PtSeTe/MoSSe van der Waals heterostructure | r2SCAN+rVV10 with HSE06 band edges (remark: this method failed a lab check: barrier for holes) | valence band offset Ev(MoSSe) − Ev(PtSeTe): -0.711 eV